{"compound": "SrIn2N2", "space_group": "P63/mmc, #194", "method": "HSE", "calculated largest eigenvalue gap in the neighborhood of the Fermi level [eV]": 1.125, "calculated highest occupied to lowest unoccupied eigenvalue gap [eV]": 1.125}
{"compound": "Zr6Al2P", "space_group": "P-62m, #189", "system": "neutral Zr vacancy defect (11-fold site), 27-atom simulation cell, with respect to the elemental phases", "method": "HSE", "remark": "doubtful: it includes the strain energy of another functional's geometry", "defect formation energy [eV]": 3.4}
{"compound": "RhAuIn4", "space_group": "P4/mmm", "system": "(101) surface, 14.8 Å film", "method": "r²SCAN", "calculated energy band gap [eV]": 0.0}
{"compound": "TiTaRuCo", "space_group": "Pmmm, #47", "method": "HSE", "average DOS within approximately ±0.4 eV of the Fermi level [states/eV per atom]": 0.293, "degree of spin polarisation around E_F [%]": 41.92, "largest atomic spin magnetic moment [Bohr magnetons]": 1.848}
{"compound": "ScNbO4", "space_group": "C2/m", "system": "(110) surface, 3.7 Å film", "method": "r2SCAN+rVV10", "ionization potential (IP) [eV]": 7.4}
{"compound": "Mg6ZnIn2", "space_group": "P-62m", "method": "GGA-PBEsol", "K_0 [GPa]": 45}
{"compound": "orthorhombic perovskite LaInO3", "system": "P at the O position (4-fold site), 1 out of 24", "method": "r2SCAN+D3(BJ)-ATM", "remark": "doubtful", "calculated largest eigenvalue gap in the neighborhood of the Fermi level [eV]": 1.535}
{"compound": "Ta3Nb4(110)", "space_group": "I4/mmm, #139", "system": "9.3 Å thick film", "method": "SevenNet-l3i5 (machine-learned potential)", "surface formation energy [J m-2]": 1.9}
{"compound": "LaPt4Ag", "space_group": "F-43m, #216", "method": "r2SCAN+D3(BJ)-ATM+SOC", "average DOS within approximately ±0.4 eV of the Fermi level [states/eV per atom]": 0.567}
{"compound": "Co2GaGe", "space_group": "Fm-3m, #225", "system": "neutral Ge vacancy defect, 32 atoms per supercell", "method": "r2SCAN+rVV10", "remark": "doubtful", "M_tot per cell [Bohr magnetons]": 9.656}
{"compound": "Ag2TeI4", "space_group": "I4/m, #87", "system": "P at the Te position, 1 out of 4", "method": "r²SCAN", "M_tot per cell [Bohr magnetons]": 0.998, "largest atomic spin magnetic moment [Bohr magnetons]": 0.373}
{"compound": "In6Ga2TeSe7", "system": "Cd at the In position (site 3 of 6) in a sheet, 1 out of 12", "method": "r²SCAN", "conduction band minimum below the vacuum level [eV]": 5.6}